Computed values

Within r²SCAN, CuCd2GaTe4 [I-42m] is found to have an ε∞ (r2SCAN) of 9.47.
Within r²SCAN, α-silver antimony sulfide [#15] is found to have an ε∞ (r2SCAN) of 8.27.
Within r²SCAN, monoclinic arsenic triselenide [#14] is found to have an ε∞ (r2SCAN) of 8.62. In the lab, As2Se3 (phase not stated) shows an electronic permittivity of 8.8 (along c, 300 K).
CaTi2SnO6 [#26] was studied in r²SCAN, where its ε∞ (r2SCAN) equals 6.00.
Within r²SCAN, BaMg2Ga2N4 [#8] is found to have an ε∞ (r2SCAN) of 5.79.
Within r²SCAN, stephanite (Ag5SbS4) is found to have an ε∞ (r2SCAN) of 8.71.
Li2BaTe2 [#139] was studied in r²SCAN, where its ε∞ (r2SCAN) equals 5.83.
Within r²SCAN, Ba5Sc6O14 [#36] is found to have an ε∞ (r2SCAN) of 3.43.
Within r²SCAN, SrCa(O2)2 [#5] is found to have an ε∞ (r2SCAN) of 3.14.
Na2Mg3Br8 [R-3m] was studied in r²SCAN, where its ε∞ (r2SCAN) equals 2.91.
Be2Si2SbP3 [#5] was studied in r²SCAN, where its ε∞ (r2SCAN) equals 9.93.
SrGe2O5 [#64] was studied in r²SCAN, where its ε∞ (r2SCAN) equals 3.62.
Within r²SCAN, orthorhombic indium monosulfide is found to have an ε∞ (r2SCAN) of 8.48.
Within r²SCAN, Ag2HgGeTe2S2 [C2] is found to have an ε∞ (r2SCAN) of 10.48.
Within r²SCAN, Ag2BeGeSe4 [#82] is found to have an ε∞ (r2SCAN) of 8.04.
Ba2CdP2 [#36] was studied in r²SCAN, where its ε∞ (r2SCAN) equals 8.69.
Y2TiSnO7 [#74] was studied in r²SCAN, where its ε∞ (r2SCAN) equals 4.59.
Within r²SCAN, Cu2HgSiSeS3 [Cm] is found to have an ε∞ (r2SCAN) of 8.92.
Within r²SCAN, 2H-LiTaS2 [P63/mmc] is found to have an ε∞ (r2SCAN) of 10.86.
MgTeO4 [#13] was studied in r²SCAN, where its ε∞ (r2SCAN) equals 3.53.
Ag2SiS3 [#36] was studied in r²SCAN, where its ε∞ (r2SCAN) equals 6.17.
Within r²SCAN, chalcopyrite CuGaTe2 [I-42d] is found to have an ε∞ (r2SCAN) of 11.52. Measurements on it find an electronic permittivity of 8 (298 K, from refractive index squared).
NaYTe2 [#166] was studied in r²SCAN, where its ε∞ (r2SCAN) equals 6.55.
Sr2ZnS3 [#62] was studied in r²SCAN, where its ε∞ (r2SCAN) equals 4.86.
Within r²SCAN, ZnGaAsS [#160] is found to have an ε∞ (r2SCAN) of 7.96.
lithium trivanadate [#11] was studied in r²SCAN, where its ε∞ (r2SCAN) equals 4.46.
Within r²SCAN, LiNbO3-type MgTiO3 [R3c] is found to have an ε∞ (r2SCAN) of 4.69.
AgHg2AlSe4 [#121] was studied in r²SCAN, where its ε∞ (r2SCAN) equals 8.95.
1:2 ordered perovskite barium magnesium niobate was studied in r²SCAN, where its ε∞ (r2SCAN) equals 4.49.
Within r²SCAN, Na2CuP [#63] is found to have an ε∞ (r2SCAN) of 8.89.
Within r²SCAN, RhSbTe [#198] is found to have an ε∞ (r2SCAN) of 22.98.
Within r²SCAN, Mg2ScSbO6 [#146] is found to have an ε∞ (r2SCAN) of 3.67.